According to r²SCAN+rVV10, a single Ti adatom at an A step (with a square microfacet) of Pt(111) (remark: this method missed its lab check on metal adatoms; the slab's magnetism may be an artefact) has an adsorption energy of the adatom attached to the step from the lower terrace, free-atom reference (negative = bound) of -7.698 eV. According to GGA-PBEsol, a stepped Nb(110) surface with a single Pd adatom at a close-packed step (remark: the same calculation in r2SCAN+rVV10 missed its lab check on metal adatoms) has an adsorption energy of the adatom attached to the step from the lower terrace, free-atom reference (negative = bound) of -5.488 eV. According to RPBE, a single Ni adatom at an A step (with a square microfacet) of Au(111) (remark: the same calculation in r2SCAN+rVV10 missed its lab check on metal adatoms) has an adsorption energy of the adatom attached to the step from the lower terrace, free-atom reference (negative = bound) of -3.149 eV. At the GGA-PBEsol level, a single Zn atom adsorbed at the B step edge (triangular microfacet) of Rh(111) (remark: the same calculation in r2SCAN+rVV10 missed its lab check on metal adatoms) shows an adsorption energy of the adatom attached to the step from the lower terrace, free-atom reference (negative = bound) of -2.707 eV. According to GGA-PBEsol, a single Sb adatom at a close-packed step of Ta(110) (remark: not checked against measurements) has an adsorption energy of the adatom attached to the step from the lower terrace, free-atom reference (negative = bound) of -5.595 eV. At the r²SCAN+rVV10 level, an isolated hafnium adatom at an A step on Hf(0001) (remark: this method missed its lab check on metal adatoms; the program warned about an electronic state; the slab's magnetism may be an artefact) shows an adsorption energy of the adatom attached to the step from the lower terrace, free-atom reference (negative = bound) of -6.103 eV. According to GGA-PBEsol, a single Mn adatom at an A step (with a square microfacet) of Re(0001) (remark: the same calculation in r2SCAN+rVV10 missed its lab check on metal adatoms; functionals disagree on its spin) has an adsorption energy of the adatom attached to the step from the lower terrace, free-atom reference (negative = bound) of -4.717 eV.